{"compound": "gas-phase reaction CoF2 + SiH4 → CoHF + SiH3F", "method": "PBE0-D3(BJ)", "remark": "not checked against measurements; oxidative addition wasn't searched", "single-step enthalpy of the transition state relative to separated reactants at 298 K [kJ/mol]": 16.7, "ΔS_act at 298 K, 1 bar (one step, reactants at infinite separation) [J/(mol K)]": -113}
{"compound": "gas-phase reaction AlMe2(NHtBu) → AlMe2(NH2) + Me2C=CH2", "method": "PBE0-D3(BJ)", "remark": "not checked against measurements", "ΔH‡ (298 K), one step [kJ/mol]": 288.7, "STS − S_reactants at 298 K and 1 bar, single step [J/(mol K)]": 4}
{"compound": "silyl-transfer reaction TaBr₅ + SiHCl₃ → Ta(SiCl₃)Br₄ + HBr in the gas phase", "method": "PW6B95-D3(BJ)//ωB97X-D3(BJ)", "remark": "not checked against measurements", "activation enthalpy at 298 K relative to the separated reactants on the singlet surface [kJ/mol]": 120.8}
{"compound": "gas-phase ligand exchange Pt(MeCp)(CH3)3 + BCl3 → Pt(MeCp)(CH3)2Cl + BCl2CH3", "method": "PW6B95-D3(BJ)//ωB97X-D3(BJ)", "remark": "not checked against measurements; part of the path wasn't followed, so the barrier may be higher", "activation enthalpy at 298 K relative to the separated reactants on the singlet surface [kJ/mol]": 62.6}
{"compound": "the gas-phase reaction TaCl5 + H2S → TaCl4(SH) + HCl", "method": "PBE0-D3(BJ)", "remark": "not checked against measurements; the saddle lies below the separated products; the barrier from the reactants' complex may be much higher", "single-step enthalpy of the transition state relative to separated reactants at 298 K [kJ/mol]": 13.3, "ΔS_act at 298 K, 1 bar (one step, reactants at infinite separation) [J/(mol K)]": -148}
{"compound": "the gas-phase reaction Hf(CH3O)(MeCp)2(CH3) + Si(OH)(NH2)3 → Hf(OSi(NH2)3)(CH3O)(MeCp)2 + CH4", "system": "second reactant: a molecular model of a silanol on nitride; surface modeled: silicon nitride", "method": "PW6B95-D3(BJ)//ωB97X-D3(BJ)", "remark": "not checked against measurements", "activation enthalpy at 298 K relative to the separated reactants on the singlet surface [kJ/mol]": 17.3}
{"compound": "vapor-phase conversion of MoOCl₄ and SiH₂Cl₂ into MoH(O)Cl₃ and SiHCl₃ by exchange of ligands", "method": "PBE0-D3(BJ)//ωB97X-D3(BJ)", "remark": "not checked against measurements", "activation enthalpy at 298 K relative to the separated reactants on the singlet surface [kJ/mol]": 60.2}
{"compound": "gas-phase reaction BiH2(OiPr) → BiH3 + Me2CO", "method": "r2SCAN-D4//PBE0-D3(BJ)", "remark": "not checked against measurements", "ΔH‡ (298 K), one step [kJ/mol]": 179.7}
{"compound": "the gas-phase reaction WCl5 + C6H5OH → W(OC6H5)Cl4 + HCl", "system": "second reactant: a molecular model of a phenolic hydroxyl; surface modeled: an oxidised carbon mask, or a resist", "method": "PBE0-D3(BJ)//ωB97X-D3(BJ)", "remark": "not checked against measurements; strong spin-orbit coupling is left out", "activation enthalpy at 298 K relative to the separated reactants on the doublet surface [kJ/mol]": 0.8}
{"compound": "gas-phase reaction Rh(allyl)(C2H4)2 + NH3 → Rh(NH2)(C2H4)2 + propene", "method": "CCSD(T)//PBE0-D3(BJ)", "remark": "not checked against measurements; the saddle lies below the separated products; the barrier from the reactants' complex may be much higher", "single-step enthalpy of the transition state relative to separated reactants at 298 K [kJ/mol]": 93.5}
{"compound": "gas-phase reaction Si(CH3)2(N(CH3)2)2 + SiF(OSiH3)3 → SiF(CH3)2(N(CH3)2) + Si(OSiH3)3(N(CH3)2)", "system": "second reactant: a molecular model of a fluoride; surface modeled: silica", "method": "ωB97M-V//ωB97X-D3(BJ)", "remark": "not checked against measurements", "activation enthalpy at 298 K relative to the separated reactants on the singlet surface [kJ/mol]": 57.9}
{"compound": "gas-phase reaction Sn(iPr)4 → SnH(iPr)3 + propene", "method": "r2SCAN-D4//PBE0-D3(BJ)", "remark": "not checked against measurements", "ΔH‡ (298 K), one step [kJ/mol]": 284.6}
{"compound": "formation of W(SiH₃O)(OH)Cl₂ from WO₂Cl₂ and SiH₄ via gas-phase addition", "method": "r2SCAN-D4//ωB97X-D3(BJ)", "remark": "not checked against measurements; strong spin-orbit coupling is left out", "activation enthalpy at 298 K relative to the separated reactants on the singlet surface [kJ/mol]": 188.3}
{"compound": "gas-phase reaction Ge(NEt2)4 → Ge(NHEt)(NEt2)3 + C2H4", "method": "ωB97M-V//PBE0-D3(BJ)", "remark": "not checked against measurements", "ΔH‡ (298 K), one step [kJ/mol]": 268.7, "Δ‡G (one step, 298 K, 1 bar) [kJ/mol]": 270, "Δ‡G (one step, 500 K, 1 bar) [kJ/mol]": 271, "Δ‡G (one step, 700 K, 1 bar) [kJ/mol]": 271}
{"compound": "gas-phase reaction Cu(dmap) + H2O → Cu(OH) + Hdmap", "system": "dmap: 1-dimethylamino-2-propoxo", "method": "r2SCAN-D4//PBE0-D3(BJ)", "remark": "not checked against measurements; the saddle lies below the separated products; the reactants first form a complex; the barrier from the reactants' complex may be much higher", "single-step enthalpy of the transition state relative to separated reactants at 298 K [kJ/mol]": -87.1}
{"compound": "gas-phase reaction Zn(NEt2)2 + H2S → Zn(NEt2)(SH) + HNEt2", "method": "CCSD(T)//PBE0-D3(BJ)", "remark": "not checked against measurements; the reactants first form a complex; the barrier from the reactants' complex may be much higher", "single-step enthalpy of the transition state relative to separated reactants at 298 K [kJ/mol]": -5.3}
{"compound": "gas-phase reaction BCl2(OEt) → BCl2(OH) + C2H4", "method": "r2SCAN-D4//PBE0-D3(BJ)", "remark": "not checked against measurements", "ΔH‡ (298 K), one step [kJ/mol]": 230.6}
{"compound": "gas-phase reaction P(OiPr)3 → P(OH)(OiPr)2 + propene", "method": "ωB97M(2)//PBE0-D3(BJ)", "remark": "not checked against measurements", "ΔH‡ (298 K), one step [kJ/mol]": 240.1}
{"compound": "gas-phase reaction RuCp2 + C6H5OH → Ru(OC6H5)Cp + CpH", "system": "second reactant: a molecular model of a phenolic hydroxyl; surface modeled: an oxidised carbon mask, or a resist", "method": "PBE0-D3(BJ)//ωB97X-D3(BJ)", "remark": "not checked against measurements; the saddle lies below the separated products", "activation enthalpy at 298 K relative to the separated reactants on the singlet surface [kJ/mol]": 175.0}
{"compound": "the gas-phase ligand exchange MoO2F2 + Zn(C2H5)2 → MoO2(C2H5)F + Zn(C2H5)F", "method": "r2SCAN-D4//ωB97X-D3(BJ)", "remark": "not checked against measurements; the saddle lies below the separated products; a lower saddle may exist", "activation enthalpy at 298 K relative to the separated reactants on the singlet surface [kJ/mol]": -15.0}
{"compound": "the gas-phase reaction SiH2Me2 + H2O → SiH2Me(OH) + CH4", "method": "ωB97M-V//PBE0-D3(BJ)", "remark": "not checked against measurements; the barrier from the reactants' complex may be much higher", "single-step enthalpy of the transition state relative to separated reactants at 298 K [kJ/mol]": 185.1, "one-step Gibbs free energy barrier at 298 K and 1 bar relative to the separated reactants [kJ/mol]": 227, "one-step Gibbs free energy barrier at 500 K and 1 bar relative to the separated reactants [kJ/mol]": 257, "one-step Gibbs free energy barrier at 700 K and 1 bar relative to the separated reactants [kJ/mol]": 286}
{"compound": "gas-phase reaction Rh(thd)(C2H4)2 + H2 → RhH(C2H4)2 + Hthd", "system": "thd: 2,2,6,6-tetramethyl-3,5-heptanedionato", "method": "ωB97M-V//PBE0-D3(BJ)", "remark": "not checked against measurements; the saddle lies below the separated products; oxidative addition wasn't searched", "single-step enthalpy of the transition state relative to separated reactants at 298 K [kJ/mol]": 123.8, "one-step Gibbs free energy barrier at 298 K and 1 bar relative to the separated reactants [kJ/mol]": 151, "one-step Gibbs free energy barrier at 500 K and 1 bar relative to the separated reactants [kJ/mol]": 173, "one-step Gibbs free energy barrier at 700 K and 1 bar relative to the separated reactants [kJ/mol]": 195}
{"compound": "the gas-phase oxidative addition Co(CO)2(NO) + CH3OH → CoH(CH3O)(CO)2(NO)", "method": "r2SCAN-D4//ωB97X-D3(BJ)", "remark": "the same calculation in ωB97M-V missed its lab check on activation energies; spin-contaminated", "activation enthalpy at 298 K relative to the separated reactants on the singlet surface [kJ/mol]": 85.9}
{"compound": "gas-phase reaction Ru(hfac)2(CO)2 + H2 → RuH(hfac)(CO)2 + Hhfac", "system": "hfac: hexafluoroacetylacetonato", "method": "PBE0-D3(BJ)//ωB97M-V", "remark": "not checked against measurements; oxidative addition wasn't searched", "single-step enthalpy of the transition state relative to separated reactants at 298 K [kJ/mol]": 64.0}
{"compound": "gas-phase reaction Rh(acac)(cod) → Rh(CH3)(cod) + CH3C(O)CHCO", "system": "acac: acetylacetonate, cod: 1,5-cyclooctadiene", "method": "ωB97M(2)//PBE0-D3(BJ)", "remark": "the same calculation in ωB97M-V missed its lab check on main-group barriers; the saddle lies below the separated products; a bond opens before this saddle, over an unknown barrier", "enthalpy of activation at 298 K for a single step [kJ/mol]": 174.5}
{"compound": "homogeneous gas-phase Nb((CH₃)₃CN)(N(CH₃)₂)3 + SiH₄ reaction producing Nb((CH₃)₃CNH)(N(CH₃)₂)3(SiH₃)", "method": "PBE0-D3(BJ)//ωB97X-D3(BJ)", "remark": "not checked against measurements", "activation enthalpy at 298 K relative to the separated reactants on the singlet surface [kJ/mol]": 104.9}
{"compound": "the gas-phase oxidative addition MoCp2 + SiH2Cl2 → MoH(SiHCl2)Cp2", "method": "r2SCAN-D4//ωB97X-D3(BJ)", "remark": "the same calculation in ωB97M-V missed its lab check on activation energies", "transition-state enthalpy relative to the separated reactants at 298 K for the triplet pathway [kJ/mol]": -9.3}
{"compound": "formation of Ni(CH₃N(CH₃)CHCH(CH₃)O)(dmap) and H₂ from Ni(dmap)2 and atomic hydrogen by gas-phase abstraction", "system": "dmap: 1-dimethylamino-2-propoxide", "method": "PW6B95-D3(BJ)//ωB97X-D3(BJ)", "remark": "the same calculation in ωB97M-V missed its lab check on activation energies; spin-contaminated", "activation enthalpy at 298 K relative to the separated reactants on the doublet surface [kJ/mol]": 17.1}
{"compound": "gas-phase reaction Mg(NEt2)2 → MgH(NEt2) + EtN=CHMe", "method": "CCSD(T)//PBE0-D3(BJ)", "remark": "not checked against measurements; the saddle lies below the separated products", "ΔH‡ (298 K), one step [kJ/mol]": 127.8}
{"compound": "gas-phase reaction AsH2(hmds) → AsH + SiMe3(NHSiMe3)", "system": "hmds: bis(trimethylsilyl)amido", "method": "CCSD(T)//PBE0-D3(BJ)", "remark": "not checked against measurements; the products need a change of spin", "ΔH‡ (298 K), one step [kJ/mol]": 179.6}
{"compound": "gas-phase reaction SiMe(NMe2)3 + NH3 → SiMe(NH2)(NMe2)2 + HNMe2", "method": "ωB97M(2)//PBE0-D3(BJ)", "remark": "not checked against measurements; the barrier from the reactants' complex may be much higher", "single-step enthalpy of the transition state relative to separated reactants at 298 K [kJ/mol]": 151.6}
{"compound": "gas-phase oxidative-addition pathway from RhCl(CO) + H₂O to RhH(OH)Cl(CO)", "method": "ωB97M-V//ωB97X-D3(BJ)", "remark": "this method missed its lab check on activation energies", "transition-state enthalpy relative to the separated reactants at 298 K for the triplet pathway [kJ/mol]": 157.7}